Computed values

yttrium titanium oxysulfide [I4/mmm, no. 139], at 12 GPa / DFT (PBEsol) / lowest optical phonon frequency at Γ (imaginary shown as negative) 73.00 cm⁻¹
MoCrS4 [P-6m2, no. 187], under biaxial strain of +2.4% in the (0001) plane, other dimensions fixed / SevenNet-0+D3(BJ) (machine-learned potential) / lowest optical phonon frequency at Γ (imaginary shown as negative) 29.09 cm⁻¹
rock-salt titanium monocarbide, -1% uniaxial strain parallel to [001] / MEAM (force field) / lowest optical phonon frequency at Γ (imaginary shown as negative) 682.6 cm⁻¹
MnCo2Ni [Pmm2, no. 25] / PET-OMat-S (machine-learned potential) / lowest optical phonon frequency at Γ (imaginary shown as negative) 143.9 cm⁻¹
LaPtAl3 [I4mm, no. 107] / DFT (PBE) / lowest optical phonon frequency at Γ (imaginary shown as negative) 75.44 cm⁻¹
Na2CaNI [P4/mmm] / PET-OMat-S (machine-learned potential) / lowest optical phonon frequency at Γ (imaginary shown as negative) 62.44 cm⁻¹
CSi2O6 [C2, no. 5] / SevenNet-l3i5 (machine-learned potential) / lowest optical phonon frequency at Γ (imaginary shown as negative) 122.4 cm⁻¹
SrPbZrHfO6 [I-4] / MACE-MPA-0 (machine-learned potential) / lowest optical phonon frequency at Γ (imaginary shown as negative) -85.31 cm⁻¹
HfGe4SiN8 [R3m, no. 160] / PET-OMAD-S (machine-learned potential) / lowest optical phonon frequency at Γ (imaginary shown as negative) 148.0 cm⁻¹
ZrGeTe [P4/nmm, no. 129] / DFT-LDA / lowest optical phonon frequency at Γ (imaginary shown as negative) 95.88 cm⁻¹
ZnCdTe2 [P-4m2, no. 115], under biaxial strain of +1.2% in the (001) plane / bond-order (force field) / lowest optical phonon frequency at Γ (imaginary shown as negative) 90.34 cm⁻¹
Na2MgCd [P63/mmc, no. 194] / vdW-DF-cx / lowest optical phonon frequency at Γ (imaginary shown as negative) 58.22 cm⁻¹
aluminium nitride / DFT-LDA / lowest optical phonon frequency at Γ (imaginary shown as negative) 238.8 cm⁻¹ / average ε_∞ 4.476 / direction-averaged n(0) 2.116 / birefringence Δn (n_e − n_o) 0.052 [lab value: electronic permittivity 4.6, refractive index 2.2 (wurtzite, 300 K)]
Ge5Si2C3 [Cm] / PET-MAD-S 1.6 (machine-learned potential) / lowest optical phonon frequency at Γ (imaginary shown as negative) -71.34 cm⁻¹
Hf3WC4 [R-3m] / SevenNet-0 (machine-learned potential) / lowest optical phonon frequency at Γ (imaginary shown as negative) 60.03 cm⁻¹
CdGeN2 [P3m1] / PET-OMat-S (machine-learned potential) / lowest optical phonon frequency at Γ (imaginary shown as negative) 88.52 cm⁻¹
SrSbBr [Fdd2] / PET-MAD-S 1.6 (machine-learned potential) / lowest optical phonon frequency at Γ (imaginary shown as negative) 15.07 cm⁻¹
MnFe2CoB2 [Cm, no. 8] / SevenNet-0 (machine-learned potential) / lowest optical phonon frequency at Γ (imaginary shown as negative) 130.9 cm⁻¹
AgNaBeF4 [P63, no. 173] / SevenNet-0 (machine-learned potential) / lowest optical phonon frequency at Γ (imaginary shown as negative) -81.93 cm⁻¹
W3Ta3Co7 [R3m, no. 160] / PET-OMat-S (machine-learned potential) / lowest optical phonon frequency at Γ (imaginary shown as negative) 66.39 cm⁻¹
Ru5GeSi2 [P2/m] / MACE-MPA-0 (machine-learned potential) / lowest optical phonon frequency at Γ (imaginary shown as negative) 77.52 cm⁻¹
Au3In2Bi [C2/m] / PET-OMat-S (machine-learned potential) / lowest optical phonon frequency at Γ (imaginary shown as negative) 18.99 cm⁻¹
Na2MnCoAs2 [P-4m2, no. 115] / PET-OMat-S (machine-learned potential) / lowest optical phonon frequency at Γ (imaginary shown as negative) 107.9 cm⁻¹
rock-salt lanthanum monoantimonide, under biaxial strain of +1% in the (001) plane / PET-OMat-S (machine-learned potential) / lowest optical phonon frequency at Γ (imaginary shown as negative) 98.97 cm⁻¹
Al7N2P3As2 [Imm2, no. 44] / GFN1-xTB (tight binding) / lowest optical phonon frequency at Γ (imaginary shown as negative) 47.18 cm⁻¹
Mn3PO7 [R3m, no. 160] / MACE-MPA-0 (machine-learned potential) / lowest optical phonon frequency at Γ (imaginary shown as negative) -84.61 cm⁻¹
NbMoN2 [P-6m2, no. 187] / PET-OMat-S (machine-learned potential) / lowest optical phonon frequency at Γ (imaginary shown as negative) 123.3 cm⁻¹
Au5Hg [P3m1, no. 156] / PET-OMAD-S (machine-learned potential) / lowest optical phonon frequency at Γ (imaginary shown as negative) 10.61 cm⁻¹
HfSi5N8 [R-3m, no. 166], using the GeSi5N8 cell parameters / DFT (PBEsol) / lowest optical phonon frequency at Γ (imaginary shown as negative) 98.22 cm⁻¹ / average ε_∞ 6.197 / direction-averaged n(0) 2.489
InGa2As3 [I-4m2, no. 119], under biaxial strain of +2.4% in the (001) plane / GFN1-xTB (tight binding) / lowest optical phonon frequency at Γ (imaginary shown as negative) 39.26 cm⁻¹
L10 FeNi / DFT (PBEsol) / lowest optical phonon frequency at Γ (imaginary shown as negative) 212.0 cm⁻¹
caesium calcium hydride [Pm-3m, no. 221], under biaxial strain of +2% in the (111) plane / DFT (PBEsol) / lowest optical phonon frequency at Γ (imaginary shown as negative) 105.8 cm⁻¹ / average ε_∞ 3.606 / direction-averaged n(0) 1.899 / birefringence Δn (n_e − n_o) 0.003